DFT results

Q: What does SCAN give for VInB2O6 [R-3] (remark: doubtful: it includes the strain energy of another functional's geometry)?
A: The E_mix (ref. InBO₃ and VBO₃, both R3̄c) is 3.001 meV atom⁻¹.